Calculated properties

WMoO6 (space group Pm), sheet, 1 layer | LDA (remark: doubtful) | conduction band minimum below the vacuum level: 7.2 eV
SnGeSb4Te8 (space group C2/m), ultrathin sheet, 1L nanosheet | rev-vdW-DF2 | conduction band minimum below the vacuum level: 4.4 eV
(11-20)-oriented SnGe3 surface (space group R3m), H-capped slab of thickness 6.4 Å | r2SCAN | conduction band minimum below the vacuum level: 3.6 eV
Sn3S5Se (space group Cm), ultrathin sheet, 2L | PBE+D3(BJ) (remark: doubtful) | conduction band minimum below the vacuum level: 5.1 eV
SnSO4 (space group Pnma), sheet, 1 layer | HSE06@PBE | conduction band minimum below the vacuum level: 3.4 eV
HfZrSnSe2S4, ultrathin sheet | HSEsol (remark: doubtful) | conduction band minimum below the vacuum level: 5.3 eV
(001)-oriented InScO3 surface (space group C2/m), 6.6-Å-thick slab | PBE | conduction band minimum below the vacuum level: 3.9 eV
(100)-oriented SrCaH4 surface (space group Pmn2_1), 5.6-Å-thick slab | PBE0@PBE | conduction band minimum below the vacuum level: 0.6 eV